1. second TS of Si-N bond scission by H<sub>3</sub>PO<sub>4</sub> in aqueous solution (Si(OH)<sub>2</sub>F-NHSiH<sub>3</sub> cluster model of silicon nitride), 3 further explicit waters, etchant at 1 mol/L, associative path; at this point: H transfer: B3LYP-D4/C-PCM Si-N distance (bond to the leaving group) 1.783 Å, magnitude of the imaginary frequency 507 cm-1
2. Hf<sub>0.5</sub>Zr<sub>0.5</sub>O<sub>2</sub>:Gd (Pca2₁, 6.25% cation-site substitution, 1.56% of O sites vacant for charge balance), clamped to the polar phase's (001) plane at +1% biaxial strain, in its own lowest orientation, one quasi-random Hf15Zr15Gd2O63 cell: r2SCAN+rVV10 volume per cation site 34.21 Å³, mean in-plane stress (positive if tensile) 2.3 GPa
3. solid Cu(S2CNMe2)2, molecular crystal, space group C2/c, 4 formula units per primitive cell: r2SCAN+rVV10//rev-vdW-DF2 (remark: the same calculation in rev-vdW-DF2 missed its lab check on differences between like compounds; melting and decomposition are ignored; a very soft mode may overstate the entropy and pressure) log10 of the vapor pressure in Pa (25 °C) -9.1, log10 of the vapor pressure in Pa (175 °C) -0.1, log10 of the vapor pressure in Pa (225 °C) 1.7, log10 of the vapor pressure in Pa (275 °C) 3.1, sublimation temperature at a vapor pressure of 1 Torr 512 K
4. H interstitial near the amorphous Al<sub>2</sub>O<sub>3</sub>/amorphous InGaZnO<sub>4</sub> interface, 0.4 Å into the amorphous InGaZnO4 from interface 2, bonded to 1 O at charge +1, bonded to 1 In at charge -1: HISS (remark: one site in one model; one charge is only metastable; the glass itself may hold the carrier; its depth differs with its charge; the same calculation in HSE06 missed its lab check) transition level above valence band of amorphous InGaZnO4 (+1/-1) 4.12 eV
5. Zr(NMe2)4 adsorbed on fluorinated monoclinic ZrO2(-111), with 18.0 F per nm², coverage 0.75 per nm², intact: r2SCAN+rVV10 (remark: the surface is metastable, as it has a lower form; a bond of the surface opens) net Bader charge on the adsorbate 0.52 e, vacuum level shift on adsorption -2.04 eV
6. silver, Zr-vacancy pair (Zr<sub>Ag</sub>–Vac<sub>Ag</sub>), in the lowest form on its migration path: GGA-PBEsol (remark: a rival form or path lies close; this method missed its lab check) relaxation volume -0.6 Å³
7. titanium substituting for gallium near the interface of amorphous HfO<sub>2</sub> on amorphous InGa<sub>3</sub>Zn<sub>2</sub>O<sub>8</sub>, 3.0 Å into the amorphous InGa3Zn2O8 from interface 1: HISS (remark: one site in one model; shallow levels aren't counted) stable charge across the gap of amorphous InGa3Zn2O8 1 e
8. cobalt monosilicide in P2<sub>1</sub>3, no. 198, Ni substitutional on Si: GGA-PBEsol (remark: not checked against measurements; it's magnetic in only some functionals) formation energy relative to that of Ni's most stable site (extreme Co-rich limit, where a native defect costs no energy) 0.00 eV, formation energy relative to that of Ni's most stable site (extreme Si-rich limit, where a native defect costs no energy) 3.59 eV, formation energy relative to that of Ni's most stable site (chemical potentials midway between their two extremes) 1.55 eV